| formula | system | method | remark | result |
|---|---|---|---|---|
| wurtzite-type AlN with scandium substituted on 25% of the cation sites | (0001) film at +3% biaxial strain, one quasi-random Al36Sc12N48 cell | r²SCAN+rVV10 | - | volume/cation 22.97 Å³; c/a ratio 1.454; average internal parameter u 0.4076; (σ_xx + σ_yy)/2 with z along the plane normal, tensile positive 9.0 GPa |
| a free-standing (-111) film of 2 cation layers cut from monoclinic (P21/c) Hf0.5Zr0.5O2 | Hf and Zr in alternate planes, in-plane lattice relaxed, with areas as cut, bare | r²SCAN+rVV10 | not checked against measurements | ⟨M–O⟩ bond length of 2-coordinated O at the lower-vacuum-level termination 1.97 Å; mean net Bader charge of O with 2 nearest-neighbor cations at the face with the lower E_vac -1.21 e; ⟨M–O⟩ bond length of 3-coordinated O at the lower-vacuum-level termination 2.12 Å; mean net Bader charge of O with 3 nearest-neighbor cations at the face with the lower E_vac -1.33 e; ⟨M–O⟩ bond length of 4-coordinated O at the lower-vacuum-level termination 2.17 Å; mean net Bader charge of O with 4 nearest-neighbor cations at the face with the lower E_vac -1.35 e |
| rhombohedral InSe | Ge(Se), on the 3a site with 3 In neighbours at a mean 2.65 Å | DD-RSH-CAM | - | zero-phonon transition energy for hole capture by the q = -1 defect 0.77 eV; relaxation energy E_rel (hole capture, initial charge -1) 0.24 eV; mean phonon energy ħω for hole capture at q = -1 12 meV; lower limit of the Huang-Rhys parameter for hole capture at q = -1 19.7; classical barrier for nonradiative hole capture in charge state -1 0.30 eV; emission peak energy for radiative hole capture in charge state -1 0.54 eV |
| BF/Rh(211) adsorption system | - | RPBE//rev-vdW-DF2 | the same calculation in rev-vdW-DF2 missed its lab check | formation energy referenced to gas-phase BH3, HF and H2 -2.84 eV |
| Co/CoSi2(111) (adatom, Si-terminated surface, preadsorbed O at 8.1 nm⁻²) | 1.12 nm² cell | rev-vdW-DF2 | the surface itself rearranges; the layer rearranges into a lower form than its reference; the layer has a lower arrangement that the search missed; the search may have missed a lower arrangement of the layer; may include a further rebuilding of the surface | sum of net atomic Bader charges over the adsorbate -0.52 e; ΔΦ_ads -0.02 eV; ω_max of the adsorbate (harmonic) 271 cm^-1 |
| the gas-phase ion-pair formation e⁻ + Mo(NtBu)F → Mo(NtBu)⁺ + F⁻ + e⁻ | - | PBE0-D3(BJ)//ωB97X-D3(BJ) | not checked against measurements | thermochemical threshold E_th(0 K) 8.81 eV |
| Ag substituting for one Al atom in the top layer of Al/Rh-terminated RhAl(110) | - | BEEF-vdW on rescaled rev-vdW-DF2 geometries | the same calculation in rev-vdW-DF2 missed its lab check on pure metals | E_sub (Ag replacing Al, solid Ag and Al as references) 1.71 eV; solute segregation energy (zero at the corresponding site 4.3 Å deep, negative where this site is more stable) -1.05 eV |
| amorphous Si3N4 with 4.3 NH2 and 4.3 NH per nm² | reaction N-H* + SiMe3(NHSiMe3) → N-SiMe3* + SiMe3(NH2) (SiMe3(NHSiMe3) = hexamethyldisilazane), 1.16 nm² cell, gas at 10 Pa | transition-state theory on ωB97M-V//r²SCAN+rVV10 | not checked against measurements; its edge-sharing tetrahedra may be unusually reactive; one patch of a glass that a learned potential made; the slab has a lower form | E_a for desorption of the gaseous product (Arrhenius, 250 °C) 0.74 eV; log10 of the rate coefficient for desorption of the gaseous product in s⁻¹ at 250 °C 11.2 |
| amorphous-phase InGaZnO4 | O atom (neighbours Ga at 1.85 Å (which has 3 O), Zn at 1.92 Å (5 O), In at 2.14 Å (5 O), Zn at 2.16 Å (4 O); 2.58 Å from the defect) at an O vacancy (charge +1; the missing O was bonded to 1 In, 1 Ga and 2 Zn; nearest metals Ga at 1.8 Å, Zn at 2.1 Å, Zn at 2.1 Å, In at 2.7 Å and In at 3.2 Å) | HSE06 on r²SCAN geometries | not checked against measurements; a learned potential made the glass; this form is never the stable one in HSE06 | ¹⁷O isotropic hyperfine coupling constant -47.5 MHz; smallest-magnitude ¹⁷O A-tensor principal component -38.4 MHz; intermediate-magnitude principal value of the ¹⁷O hyperfine tensor -38.7 MHz; largest-magnitude principal component of the oxygen-17 hyperfine interaction -65.4 MHz |
| Si | V(Si)-H(i) complex, charge -1, spin 1, about C3v symmetry, nucleus: Si with 4 Si at 2.36 to 2.37 Å, 3.98 Å from the atom with the most spin, mean of 6 alike | PBEsol on HSE06 geometries | the ground state is unsure | local spin population from Voronoi analysis 0.031 electrons |
| single layer of SnS-type SnS | at +2% strain along the armchair axis with the other axis held, uniform polarization reversal at fixed lattice | r²SCAN+rVV10 | not checked against measurements | ferroelectric switching barrier 131.07 meV per 4-atom cell |
| the gas-phase protolysis RuCp2 + HCl → RuCpCl + CpH | - | ωB97X-D3(BJ) | - | Ru–C interatomic distance for the bond that reacts in the first reactant 2.17 Å; Mayer's bond order for the reacting ruthenium-carbon bond in the first-listed reactant 2.44; Hirshfeld partial charge on the Ru atom of the first reactant 0.30 e; H–Cl bond length (reacting bond, second reactant) 1.28 Å; Mayer bond order of the reacting H-Cl bond in the second reactant 0.99 |